[harmonic transition-state theory on optB88-vdW//rev-vdW-DF2] CH3OH* dissociation to CH2OH* and H* on the Ir(111) surface at a Cp precoverage of 1.9 nm⁻², surface cell area 1.61 nm² (remark: the same calculation in rev-vdW-DF2 missed its lab check on clean surfaces' barriers; the layer has a lower arrangement that the search missed): base-10 logarithm of the forward reaction rate constant in s⁻¹ at 200 °C = 3.7, base-10 logarithm of the forward reaction rate constant in s⁻¹ at 300 °C = 5.1, base-10 logarithm of the forward reaction rate constant in s⁻¹ at 400 °C = 6.1, log10 of the site-normalized backward rate constant in s⁻¹ at unit coverages, 300 °C = 4.9
[harmonic transition-state theory on rev-vdW-DF2] reaction Mo(PhEt)2* → Mo(PhEt)* + PhEt* on Mo(111), PhEt: ethylbenzene (remark: this method missed its lab check on barriers; an adsorbate's ring lies on the surface, and has nearly left its metal): base-10 logarithm of the forward reaction rate constant in s⁻¹ at 200 °C = 11.0, base-10 logarithm of the forward reaction rate constant in s⁻¹ at 300 °C = 11.3, base-10 logarithm of the forward reaction rate constant in s⁻¹ at 400 °C = 11.5
[harmonic transition-state theory on r2SCAN+rVV10//rev-vdW-DF2] reaction Ru(Me-amd)2(CO)2* → Ru(Me-amd)2(CO)* + CO* on Ru(10-15) precovered with 11.8 H per nm², 1.69 nm² cell, Me-amd: N,N'-dimethylacetamidinate (remark: the same calculation in rev-vdW-DF2 missed its lab check on clean surfaces' barriers; an adsorbed state may be short-lived; DFT didn't follow the whole path; may be too fast, as any rise to the separated fragments isn't counted): base-10 logarithm of the forward reaction rate constant in s⁻¹ at 200 °C = 7.3, base-10 logarithm of the forward reaction rate constant in s⁻¹ at 300 °C = 8.3, base-10 logarithm of the forward reaction rate constant in s⁻¹ at 400 °C = 9.0